Computed values

Crystal	System	Functional	Remark	Activation energy [eV]	Backward barrier from the adsorbed product state [eV]
Ru(0001) with 4.0×10¹⁴ cm⁻² I adsorbed on the terrace	etch step *RuI + *I → RuI2(g) (the Ru is an adatom, and takes I from the terrace), 1.01 nm² cell	rev-vdW-DF2//r²SCAN+rVV10	not checked against measurements; its electronic state is in doubt	0.25	0.09